{"compound": "tetragonal CsBrClF", "space_group": "No. 99", "method": "HSE06", "calculated E_gap [eV]": 3.66}
{"compound": "Sr(SCN)2", "space_group": "C2/m", "method": "r2SCAN+rVV10", "density ρ [g/cm³]": 2.49, "ΔE vs. competing phases [meV atom⁻¹]": 189, "atomization energy per atom [eV per atom]": 5.27}
{"compound": "orthorhombic silver antimony sulfide", "space_group": "No. 36", "method": "r2SCAN, of the electrons alone, at long wavelengths", "birefringence Δn": 0.323, "n": 3.220, "measured": "AgSbS2 (miargyrite, C2/c): size of the birefringence 0.45 (at 589 nm)"}
{"compound": "Laves phase Mg₂Cu₃Si", "method": "r²SCAN", "solar absorption efficiency of a flat surface [%]": 38, "localized surface plasmon resonance quality factor −ε1/ε2 at 532 nm": 0.27, "reflectance at 532 nm [%]": 64, "visible light transmission (VLT) at 10 nm film thickness [%]": 15, "absolute reflectance anisotropy between polarizations at 532 nm [points]": 2, "ratio of the second-largest to the largest principal plasma energy": 0.68}